We ran r2SCAN-D4//PBE0-D3(BJ) on the gas-phase reaction Cu(Me-amd) → CuH + CH3NC(CH3)NCH2 (Me-amd: N,N'-dimethylacetamidinate) (remark: the same calculation in ωB97M-V missed its lab check on main-group barriers; the saddle lies below the separated products) and found that its activation enthalpy at 298 K (one step) is 18.3 kJ/mol.
We ran HSE06 at r2SCAN's lattice on vanadium (V, which isn't a vacancy) on Si's site next to interstitial F in 4H-SiC [P63mc] (4H polytype, charge +2, Cs symmetry) and found that its bond length F-C (at the defect) is 1.435 Å.